Simulation summary

With PBEsol, we obtain for Ca2 Cu1 Ga1 Rh1 in Imm2, orthorhombic (P = 1.5 GPa) a computed band gap of 0.00 eV.

With r2SCAN-L, we obtain for Al2 Mg1 Si2 in P-3m1, trigonal a DOS within ~0.2 eV of E_F of 0.117 states/eV per atom.

With vdW-DF-cx, we obtain for Cd3GeI8 in R-3m a V/N of 35.4 Å³ per atom.

Calculations on Nb1 Os1 P1 in F-43m, cubic with mTASK yield a computed band gap of 0.62 eV.

With HSE06, we obtain for Cs2 I4 Se1 in I4/mmm, tetragonal a V/N of 54.1 Å³ per atom.

With SevenNet-l3i5 (machine-learned potential), we obtain for La2 O6 Pb1 Ti1 in P2_1/c, monoclinic a B_0 of 105 GPa.

With PET-MAD-S 1.6 (machine-learned potential), we obtain for Cd5 Pb1 S1 Se5 in R3, rhombohedral a V/N of 29.7 Å³ per atom.

With PBEsol, we obtain for LHO in C2/m, monoclinic an ε_s of 11.2. Measurements on La2Hf2O7 (amorphous) find a static permittivity of 18 (approximate, MBD film on Si).